RPBE on rescaled r2SCAN geometries run on TiSi (Pnma), unsupported 1.75-nm-thick nanosheet with (001) faces, made, 28 atomic layers thick, each surface Si/Ti-terminated and cut 1.13 Å above the underlying Si/Ti layer, T = 300 K, current in the [010] direction (remark: not checked against measurements) finished: ballistic conductance per unit width for a Fermi level shift of -0.2 eV = 8.60 G₀/nm, ballistic conductance per unit width for a Fermi level shift of -0.1 eV = 7.51 G₀/nm, ballistic conductance per unit width for a Fermi level shift of +0.1 eV = 5.89 G₀/nm, ballistic conductance per unit width for a Fermi level shift of +0.2 eV = 6.15 G₀/nm
r2SCAN meta-GGA run on InGaZnO4 (P2/m), Zn vacancy neighboring a N-on-O substitution, ordered cations, on the O site with 3 In + 1 Zn neighbours (mean 2.12 Å), after electron capture on the O site with 2 Ga + 2 Zn neighbours (mean 1.99 Å), spin 0 μB at +3 and 1 μB at +2 (remark: it has rearranged away from the named sites; the same atoms are lower as another defect) finished: configuration-coordinate difference ΔQ between the q = +3 and q = +2 equilibrium geometries = 2.93 amu^½ Å, largest single-atom relaxation between charge states +3 and +2 = 0.19 Å
r2SCAN+rVV10//rev-vdW-DF2 run on C2H5 on CO-precovered Mo(110) (10.7 CO/nm²), in-plane cell area 1.12 nm² (remark: the same calculation in rev-vdW-DF2 missed its lab check on clean surfaces) finished: reaction energy of formation from gaseous CH4 and gaseous H2 = 1.22 eV, adsorption energy relative to that on the clean surface (positive = destabilized) = 0.85 eV
r2SCAN+rVV10 run on SiMe3(NHSiMe3) adsorbed on bare β-Si3N4(0001), undissociated, 0.67 molecules/nm² (remark: the surface is metastable, as it has a lower form; at best metastable, as a reacted form is lower in r2SCAN+rVV10) finished: d_min(N_ads-Si_surf) = 1.89 Å, largest Si-N bond length change upon adsorption = 0.157 Å, largest Si-C bond length change upon adsorption = 0.023 Å, largest N-H bond length change upon adsorption = 0.020 Å
r2SCAN molecular dynamics run on a-HfO2 carrying 6.7 OH nm⁻², 3.3 nm⁻² of which were then replaced by Br, recoil ejection of Br from the surface, T = 0 K, cell area A = 1.19 nm², E_recoil = 6.526 eV, outward and ⊥ surface, Br bound to 2 substrate Hf atoms, height −2.00 Å relative to the topmost atom, single trajectory (remark: a learned potential made the glass) finished: local moment μ_Br (within atomic spheres, t = 13.3 fs) = 0.00 Bohr magnetons, local moment μ_Br (within atomic spheres, t = 26.8 fs) = 0.00 Bohr magnetons, local moment μ_Br (within atomic spheres, t = 43.3 fs) = 0.00 Bohr magnetons, local moment μ_Br (within atomic spheres, t = 59.8 fs) = 0.00 Bohr magnetons, local moment μ_Br (within atomic spheres, t = 79.3 fs) = 0.00 Bohr magnetons, local moment μ_Br (within atomic spheres, t = 100.3 fs) = 0.00 Bohr magnetons
PBEsol on r2SCAN geometries run on RuAl (Pm-3m), vacancy-assisted K migration, substitutional on the Al site, paired with an Al vacancy, chemical potentials limited by the elemental phases or spontaneous vacancy formation, competing compounds neglected (remark: the same calculation in r2SCAN missed its lab check; a structure wasn't relaxed in its final electronic state; a lower path may be missing; the vacancy wasn't relaxed in its final electronic state; diffusion in real samples may be far faster) finished: diffusion activation energy at the equilibrium vacancy concentration under Ru-rich conditions = 4.48 eV, diffusion activation energy at the equilibrium vacancy concentration under Al-rich conditions = 5.74 eV
rev-vdW-DF2 run on CH3CHI* on hfac-precovered Ru(0001) (1.3 hfac/nm²), 1.59 nm² cell, hfac: hexafluoroacetylacetonate finished: adsorbate net charge from Bader charge analysis = 0.03 e, change in work function due to adsorption = -0.39 eV, maximum harmonic vibrational wavenumber of the adsorbate = 2990 cm⁻¹
rev-vdW-DF2 run on Ga on Mo's site in free-standing monolayer 2H-MoSe2 (remark: not checked against measurements) finished: formation energy when neutral (from solid Ga and bcc Mo) = 4.02 eV
PBEsol on HSE06 geometries run on GaN, Fe-on-Ga substitution neighboring an As-on-N substitution, charge 0, spin 5/2, about C3v symmetry, nucleus: Ga with 4 N at 1.96 to 1.97 Å, 5.62 Å from the atom with the most spin finished: nuclear quadrupole coupling constant (NQCC) of gallium-69 = 5.11 MHz, Voronoi spin population of the atom = 0.006 electrons
DFT (PBEsol) run on perovskite BaZrO3 with 2 La substituting for Ba and 1 Ba vacancy per 8 formula units, cell relaxed to zero stress, most favorable configuration found, in space group Pm, pseudocubic coordinate system with a ≤ b ≤ c (remark: the same calculation in PBEsol on the r2SCAN+rVV10 structure missed its lab check) finished: ion-clamped dielectric constant in the a direction = 4.90, electronic dielectric constant ε_∞ along b = 4.91, high-frequency dielectric constant along c = 4.95
r2SCAN meta-GGA run on Ga-Zn-O in the amorphous phase (Ga:Zn at. ratio 2:1), O atom (bonded to 2 Ga and 1 Zn; 3.54 Å from the defect) at interstitial H (charge +1; as a hydroxyl; nearest metals Zn at 2.3 Å, Ga at 2.4 Å, Zn at 2.5 Å, Ga at 2.7 Å and Ga at 3.2 Å) (remark: such values missed their lab check; a learned potential made the glass; includes a lasting rearrangement of the glass) finished: C_Q (e²qQ/h) of ¹⁷O = 5.93 MHz, η_Q = 0.87
r2SCAN+rVV10//rev-vdW-DF2 run on HCHO* → CH2* + O*, Al/Cu-terminated θ-CuAl2(101) (remark: the same calculation in rev-vdW-DF2 missed its lab check) finished: E_a from the adsorbed reactant = 0.67 eV, TS energy vs. gas-phase reactant = -1.14 eV
ωB97X-D3(BJ) run on intermediate of the gas-phase ligand exchange Ta((CH3)3CN)(N(CH3)2)3 + AlH(CH3)2 → TaH((CH3)3CN)(N(CH3)2)2 + Al(N(CH3)2)(CH3)2, 2S+1 = 1, both reactant-side and product-side bonds present finished: Al–N separation for the bond created by the reaction = 1.95 Å, Al–N Mayer BO (bond made in the reaction) = 0.59
r2SCAN meta-GGA run on HfSiO4 (I41/amd), Hf vacancy neighboring Si on the Hf site, energetically preferred configuration in each charge state (remark: the supercell may bias an open shell's anisotropy; not checked against measurements) finished: minimum principal component of the elastic dipole tensor, charge state -1, Fermi level at the valence band maximum (positive for expansion) = -0.4 eV, middle eigenvalue of the elastic dipole tensor, charge state -1, E_F at the valence band maximum (positive for lattice expansion) = 7.5 eV, maximum principal elastic dipole, charge -1, E_F − E_VBM = 0 (positive for expansion) = 20.2 eV
HSE06 hybrid DFT run on As dangling bond (backed by one Al, one Ga and one In) with added O near the interface of Al2O3 on As-terminated In0.5Ga0.5As(001), 0.8 Å into In0.5Ga0.5As from its As-terminated (001) underside, which forms interface 2 with Al2O3 (remark: one site in one model; the site was built around H, so may be tight; a lower structure may be missing; the passivant also bonds to other atoms; not checked against measurements) finished: O binding energy at fixed charge state q = -1 (free-atom reference, positive = bound) = 5.88 eV, energy released on binding a free O atom with the Fermi level at the bottom of the In0.5Ga0.5As conduction band = 5.88 eV
HSE06 ΔSCF run on amorphous SiO2 film on amorphous InGaZnO4, O atom (bonded to 1 H at 0.99 Å, 1 Si at 1.69 Å and 1 Zn at 2.05 Å; bonded to the added H; 0.2 Å into the amorphous InGaZnO4 from the interface) at an O vacancy with added H and F (charge +2; 0.3 Å into the amorphous InGaZnO4 from the interface) in a stack (remark: atoms' shifts narrowly missed their lab check; one small model of the interface; includes a wider rearrangement of the stack) finished: ΔE_B(O 1s) relative to the same atom in the defect-free system = 2.93 eV